| Formula | Space group | Case | Theory | Remark | Result |
|---|---|---|---|---|---|
| silver bismuth oxide Ag2Bi2O3 | P21/c, #14 | - | r2SCAN+rVV10 | - | calculated density 9.23 g/cm³; formation energy ΔE_cp relative to the most competing phases 81 meV atom⁻¹; cohesive energy per atom 3.73 eV per atom; density of states at the Fermi level 0.10 per eV per atom |
| LiLa4AlTiO10 | Cmc21 | - | DFT (r2SCAN) | - | total magnetic moment per atom 0.0 μB per atom |
| Ni-Pd-Zn compound Ni3Pd4Zn | P4/mmm, #123 | - | DFT (r2SCAN) | - | calculated density 10.51 g/cm³; formation energy ΔE_cp relative to the most competing phases 79 meV atom⁻¹; cohesive energy per atom 4.09 eV per atom; density of states at the Fermi level 1.04 per eV per atom |
| Hf4CrC5 | I4/m | - | DFT (r2SCAN) | - | maximum on-site magnetic moment 2.18 μ_B; magnetization 0.00 T; modulus of the electron spin polarization P(E_F) 0.00 %; E(lowest non-FM order) − E(FM) -38 meV per magnetic atom |
| yttrium scandium oxide YSc2O4 | Pm, #6 | - | DFT (r2SCAN) | - | calculated density 4.97 g/cm³; formation energy ΔE_cp relative to the most competing phases 64 meV atom⁻¹; cohesive energy per atom 6.98 eV per atom; density of states at the Fermi level 0.09 per eV per atom |
| strontium copper oxide Sr4CuO5 | P42/mmc, #131 | - | DFT (r2SCAN) | - | total magnetic moment per atom 0.0 μB per atom |
| Co-Ni-Be compound CoNi2Be3 | P63/mmc, #194 | - | DFT (r2SCAN) | - | maximum on-site magnetic moment 1.33 μ_B; magnetization 0.00 T; modulus of the electron spin polarization P(E_F) 0.00 %; E(lowest non-FM order) − E(FM) -49.6 meV per magnetic atom |
| BaSrY2S5 | Pnma | - | DFT (r2SCAN) | - | enthalpy of formation -2.4 eV per atom |
| Fr4SrCdPo4 | I222, #23 | - | r2SCAN+rVV10 | - | shear modulus of elasticity 3 GPa; E-modulus 9 GPa |
| tantalum germanide TaGe9 | I-4, #82 | - | DFT (r2SCAN) | - | maximum on-site magnetic moment 0.48 μ_B; magnetization 0.05 T; modulus of the electron spin polarization P(E_F) 93 %; E(lowest non-FM order) − E(FM) 5 meV per magnetic atom |
| MgZnO2 | P3m1 | (10-10) surface | DFT (r2SCAN) | - | surface energy per unit area 1.3 J/m² |
| Y(OH)2Cl | P21/m, #11 | - | hybrid DFT (HSE06) | - | calculated energy gap 6.2 eV |
| calcium copper nickel nitride Ca3CuNi2N3 | Cccm, #66 | (310) surface | DFT (PBEsol) | - | surface energy per unit area 1.6 J/m² |
| Sn2SiO6 | Pnma | - | r2SCAN+rVV10 | - | total magnetic moment per atom 0.0 μB per atom |
| KV(HPO3)2 | Cmc21, #36 | - | r2SCAN+U | the magnetic order is undecided | maximum on-site magnetic moment 1.56 μ_B; magnetization 0.15 T; E(lowest non-FM order) − E(FM) -1 meV per magnetic atom |
| titanium vanadium oxide TiV2O5 | Cc, #9 | - | r2SCAN+U | - | mean atomic volume 10 Å^3/atom |